NaNd4Ga6Al6 in #229 was studied in a learned potential, quasi-harmonic to first order, on a structure that the potential relaxed and DFT didn't, where its mean linear thermal expansion at 300 K by a learned potential equals 15.8 10⁻⁶/K, its mean linear thermal expansion from 300 to 1000 K by a learned potential equals 16.4 10⁻⁶/K, its mean Grüneisen parameter at 300 K by a learned potential equals 1.60, its thermal pressure coefficient at 300 K by a learned potential equals 3.05 MPa/K, its thermal expansion along a at 300 K by a learned potential equals 15.8 10⁻⁶/K and its thermal expansion along b at 300 K by a learned potential equals 15.8 10⁻⁶/K.